Task: estimate the optPBE-vdW result for a (001) film of Pd8Al (about 8 Å thick).
Answer: work function Φ 5.2 eV

Task: estimate the r2SCAN result for the (100) surface plane of Sc$_2$Pd$_3$Au$_4$ (space group C2/m) (8.6 Å film).
Answer: work function Φ 3.7 eV

Task: estimate the PBEsol result for the (010) surface of TaNbMoP3 (space group Cm) (6.5 Å film).
Answer: work function Φ 4.3 eV

Task: estimate the PBEsol result for the (100) surface of BaIrRhB2 (space group I-4m2) (7.8 Å film).
Answer: work function Φ 3.8 eV

Q: What does HSE06 give for the (010) surface of Ca6Pd5Ag (space group Cmmm) (7.4 Å film)?
A: The work function Φ is 3.0 eV.

Task: estimate the PBEsol result for the (111) surface of Pd6Ag2B (space group Fm-3m) (13.9 Å film).
Answer: work function Φ 5.0 eV

Q: What does r2SCAN give for the (100) surface plane of Pd$_4$Au$_3$Al (space group I4/mmm) (10.2 Å film)?
A: The work function Φ is 5.1 eV.

Q: What does optB86b-vdW give for a neutral vacant selenium site ($\mathrm{Va_{Se}}$) (site 3 of 5) in a sheet of Hf$_3$Zr$_2$Se$_{10}$ (30-atom cell) (remark: doubtful)?
A: The work function Φ is 4.9 eV.

Q: What does HSE06 give for a (110) thin film of ErZn (about 7 Å thick, with Y for the outermost Er)?
A: The work function Φ is 3.8 eV.

Task: estimate the PBEsol result for a (10$\bar{1}$0) thin film of CaPtAl (about 12 Å thick (on the ordered crystal's own axes), with Zr for the outermost Ca).
Answer: work function Φ 3.7 eV

Task: estimate the HSE06 result for the (100) surface of ZrCo2P2 (space group I4/mmm) (3.7 Å film) (remark: doubtful).
Answer: work function Φ 4.6 eV

Task: estimate the r2SCAN result for the (110) surface plane of Mn$_3$Au$_4$ (space group I4/mmm) (11.7 Å film) (remark: not the ground state).
Answer: work function Φ 4.5 eV

Task: estimate the HISS result for the (111) surface plane of Ti$_3$Ga (space group Pm$\bar{3}$m) (11.5 Å film).
Answer: work function Φ 4.3 eV

Q: What does PBEsol give for the (110) surface plane of VCr (space group Imma) (9.4 Å film)?
A: The work function Φ is 4.1 eV.

Task: estimate the BEEF-vdW result for the (010) surface plane of TaNb$_5$Ru$_6$ (space group Immm) (10.3 Å film).
Answer: work function Φ 4.4 eV

Q: What does LDA give for the (11$\bar{2}$0) surface plane of ZrTiAs$_2$ (space group P$\bar{3}$m1) (5.5 Å film)?
A: The work function Φ is 4.3 eV.

Q: What does PBEsol give for the (110) surface plane of Y$_2$InN (space group Cmcm) (10.3 Å film)?
A: The work function Φ is 3.0 eV.

Task: estimate the HSE06 result for the (10-11) surface of MgCu6Zn6 (space group P6/mmm) (3.8 Å film).
Answer: work function Φ 4.1 eV

Q: What does PBEsol give for the (110) surface plane of ScNi (space group Pm$\bar{3}$m) (8.8 Å film)?
A: The work function Φ is 3.5 eV.

Q: What does HSE06 give for the (11-20) surface of BaLaZn2Si2 (space group P-3m1) (6.4 Å film)?
A: The work function Φ is 3.4 eV.

Task: estimate the HSE06 result for the (11$\bar{2}$0) surface plane of Ba$_2$NiCu (space group R3m) (6.4 Å film).
Answer: work function Φ 2.5 eV

Task: estimate the HSE06 result for the (11$\bar{2}$0) surface plane of Hf$_2$Ti$_2$C$_3$N (space group R$\bar{3}$m) (7.9 Å film).
Answer: work function Φ 3.6 eV

Q: What does vdW-DF give for the (001) surface plane of TaNbC$_2$ (space group I4$_1$/amd) (6.7 Å film)?
A: The work function Φ is 3.4 eV.

Task: estimate the PBEsol result for a (010) film of BaRh2In5 (about 8 Å thick (on the ordered crystal's own axes)).
Answer: work function Φ 3.7 eV